## Y2AuZn in Pmma
DFT (r2SCAN) results
lattice constant a: 5.040 Å
lattice constant b: 3.587 Å
lattice constant c: 10.10 Å
density: 8.005 g/cm³
mean distance to the nearest neighbour: 3.053 Å
mean distance from Au to its 8 nearest neighbours: 3.092 Å